DFT results

Q: What does r²SCAN give for NiZrBC (P4/nmm, #129) (face: (0 0 1))?
A: The surface energy of the most stable (001) termination is 1.84 J/m² and the work function Φ of the (001) surface (lowest-energy termination) is 3.69 eV.

Q: What does r²SCAN give for GaHf3N2 (P63/mmc) (face: (0 0 1))?
A: The surface energy of the most stable (001) termination is 1.86 J/m² and the work function Φ of the (001) surface (lowest-energy termination) is 4.19 eV.

Task: estimate the r2SCAN+rVV10 result for stannite Cu2ZnGeS4 (I-42m).
Answer: surface energy of the most stable (001) termination 0.653 J/m²

Task: estimate the r2SCAN+rVV10 result for Ag2ZnSnTe4 (I-4).
Answer: surface energy of the most stable (001) termination 0.44 J/m²

Task: estimate the r²SCAN result for InZr4N3 (P63/mmc) (face: (0 0 1)).
Answer: surface energy of the most stable (001) termination 1.33 J/m² and work function Φ of the (001) surface (lowest-energy termination) 3.97 eV

Q: What does r2SCAN+rVV10 give for Ge3Si (P-4m2, #115) (face: (0 0 1))?
A: The surface energy of the most stable (001) termination is 1.28 J/m² and the work function Φ of the (001) surface (lowest-energy termination) is 4.81 eV.

Q: What does r2SCAN+rVV10 give for In2MnHg4Te8 (I-4m2, #119) (face: (0 0 1))?
A: The surface energy of the most stable (001) termination is 0.39 J/m².

Q: What does r2SCAN+rVV10 give for Cd3HgSe4 (P-43m, #215)?
A: The surface energy of the most stable (001) termination is 0.277 J/m².